With evGW0@PBEsol, we obtain for NaHf₂N₃ [P-3m1, No. 164] a calculated band-gap energy of 2.89 eV.

With LDA (VWN), we obtain for KAgF₂ [P6₃/mmc, No. 194] a calculated band-gap energy of 1.36 eV.

With HSE06, we obtain for TaW₅ [Cmmm, No. 65] a calculated band-gap energy of 0.00 eV.

With HSE06, we obtain for In4AlP3Sb2 [Imm2] a calculated band-gap energy of 0.73 eV.

Calculations on manganese aluminum [Pm-3m, No. 221] (+0.8% biaxial strain in the (110) plane) with LDA yield a calculated band-gap energy of 0.00 eV.

Calculations on GeSi₁₀C [P3m1, No. 156] (-3% biaxial strain in the (0001) plane) with LDA yield a calculated band-gap energy of 0.00 eV.

Calculations on NaKTe [F-43m] with SCAN0 yield a calculated band-gap energy of 3.66 eV.

With optB86b-vdW, we obtain for Ni6SiGa [P4/mmm] a calculated band-gap energy of 0.00 eV.

Calculations on CaTl2I4 [C2/m] (-3.6% uniaxial strain along [010]) with rMGGAC yield a calculated band-gap energy of 3.05 eV.

Calculations on Pb₃Mg₂S₅ [R-3m, No. 166] (on the lattice of Pb3Cd2S5) with HSE06 yield a calculated band-gap energy of 1.29 eV.

Calculations on La₂B [R-3m, No. 166] with HSE06 yield a calculated band-gap energy of 0.00 eV.

With HSE06, we obtain for CuAg [I41/amd] a calculated band-gap energy of 0.00 eV.

Calculations on Ag₂ZnSiS₂Se₂ [Fmm2, No. 42] (on the lattice of Ag2CdSiS2Se2) with HSE06 yield a calculated band-gap energy of 1.38 eV.

Calculations on Sr₃AsBi [Pmmn, No. 59] with PBEsol yield a calculated band-gap energy of 0.66 eV.

With optB88-vdW, we obtain for Sr₃Ti₂ZrO₉ [P-3m1, No. 164] a calculated band-gap energy of 2.18 eV.

Calculations on ScZrIn [I4mm, No. 107] with r2SCAN+SOC yield a calculated band-gap energy of 0.00 eV.

Calculations on ordered Cs₀.₂K₀.₄Rb₀.₄F [C2/m, No. 12] (-3% uniaxial strain along [001]) with HSE06 yield a calculated band-gap energy of 7.71 eV.

With LDA, we obtain for Pt3Te5Se [R3] a calculated band-gap energy of 0.00 eV.

Calculations on alpha-tin monosulfide (+3% biaxial strain in the (100) plane) with HSE06 (remark: doubtful: the result may owe much to the strain of another method's geometry) yield a calculated band-gap energy of 1.72 eV. When unstrained SnS (orthorhombic, Pnma) is measured, the band gap is 1.1 eV (approximate).

Calculations on VTa₄NbC₆ [P3m1, No. 156] with rMS-RPBEl yield a calculated band-gap energy of 0.00 eV.

Calculations on TiRuGe [P6₃/mmc, No. 194] with HSE06 yield a calculated band-gap energy of 0.00 eV.

Calculations on PtGaGe [F-43m, No. 216] with AM05 yield a calculated band-gap energy of 0.00 eV.

Calculations on tetragonal scheelite lutetium niobate with r2SCAN+D3(BJ)-ATM yield a calculated band-gap energy of 4.22 eV.

With optB88-vdW, we obtain for Rh₄IrPtCu₆ [Cm, No. 8] a calculated band-gap energy of 0.00 eV.

With LDA, we obtain for ordered Mo₂Si₀.₂₅Ge₀.₇₅ [P422, No. 89] a calculated band-gap energy of 0.00 eV.

Calculations on Al₂BP₂As [P3m1, No. 156] (-0.5% biaxial strain in the (0001) plane) with HSE06 yield a calculated band-gap energy of 1.70 eV.

With HISS, we obtain for HfTiRuZn [I4/mmm, No. 139] a calculated band-gap energy of 0.00 eV.

With WC, we obtain for CdZnSn2As4 [I-4] (at 6 GPa) a calculated band-gap energy of 0.00 eV.

With TASK, we obtain for LiMg₂AlO₄ [I-42m, No. 121] a calculated band-gap energy of 6.67 eV.

Calculations on Al₄GeAs₂Se [I-42m, No. 121] with HSE06 yield a calculated band-gap energy of 1.85 eV.

Calculations on Hf₃InB [Pm-3m, No. 221] with HSE06 yield a calculated band-gap energy of 0.00 eV.

With TPSS, we obtain for HfZrMoAu [P4mm, No. 99] (on the lattice of HfZrMoRh) a calculated band-gap energy of 0.00 eV.